Computed values

DFT-HSE06 predicts that zirconium at the niobium position (Zr_Nb) (site 3 of 5) in tetragonal intermetallic Nb14VSn [P4/mmm] (1 in every 28 substituted) (remark: doubtful: it includes the strain energy of another functional's geometry) has a substitution energy E_sub of 0.36 eV.
DFT-r2SCAN gives nickel at the palladium position (Ni_Pd) (6-fold site) in trigonal intermetallic LuPdAl [P31m] (1 in every 9 substituted) a substitution energy E_sub of 0.67 eV.
PET-MAD-S 1.6 (machine-learned potential) gives cadmium at the aluminum position (Cd_Al) in trigonal zirconium tantalum aluminum carbide (Zr3Ta2AlC2) [P3m1] (1 in every 4 substituted) a substitution energy E_sub of 1.03 eV.
SevenNet-0 (machine-learned potential) gives Ti substituting for In in InGaAlN3 [P63mc] (1 in 8) a substitution energy E_sub of -3.94 eV.